compound & case & method & remark & result \\
\hline
missing O atom with N added, near the boundary of amorphous HfO₂ on amorphous SiO₂ & 5.5 Å from interface 1 on the amorphous HfO₂ side & HISS & one site in one model; a lower structure may be missing; not checked against measurements & E_reaction (passivation, N₂ reservoir) at E_F = E_midgap of amorphous HfO₂, negative for exothermic 1.54 eV; E_reaction (passivation by NH₃, −3/2 H₂) at E_F = E_midgap of a-HfO₂, negative for exothermic 2.77 eV \\
an As vacancy with added N near the interface of Al2O3 on As-terminated In0.5Ga0.5As(001) & 1.1 Å into the In0.5Ga0.5As from interface 1, the upper As-terminated (001) face of In0.5Ga0.5As against Al2O3 & DFT (r2SCAN) & one site in one model; not checked against measurements & passivation energy ΔE_pass w.r.t. molecular N₂ at E_F − E_VBM = E_g/2 in In₀.₅Ga₀.₅As (< 0 if exothermic) -0.47 eV; ΔE_r of passivation by NH₃ releasing 3/2 H₂ (ΔE_r < 0 exothermic), E_F = midgap of In₀.₅Ga₀.₅As 0.52 eV \\